DFT results

crystal & space group & system & functional & result \\
\hline
Ti6GaSb & Amm2 & (001) surface, slab: large & DFT (r2SCAN) & r²SCAN adsorption energy of F -2.751 eV \\
hexagonal Pd$_3$La$_7$ (21-31) surface & P6$_3$mc, no. 186 & - & DFT (r2SCAN) & specific surface energy 0.90 J/m² \\
tetragonal IrZr$_2$ & I4/mcm, no. 140 & - & DFT (LDA) & bulk modulus 149 GPa \\
La3PtSn & Pnma & neutral Sn vacancy & r2SCAN+rVV10 & total magnetic moment difference (cell with one vacancy minus perfect cell) 0.00 μ_B \\
monoclinic BaBS$_3$ & P2$_1$/c, no. 14 & - & DFT (r2SCAN) & volume per atom 25.9 A^3/atom \\
Ca7FePt24O48 & Cmmm & - & DFT (r2SCAN) & density 10.18 g/cm³; decomposition energy ΔE$_d$ (compound minus competing phases) 7 meV atom⁻¹; cohesive energy of the solid 4.84 eV atom⁻¹ \\
Ta3Al & Cmcm & (110) surface & DFT (r2SCAN) & specific surface energy 2.39 J/m² \\
rhombohedral ThNI & R-3m, no. 166 & - & r2SCAN+D4 & theoretical bandgap energy 2.08 eV \\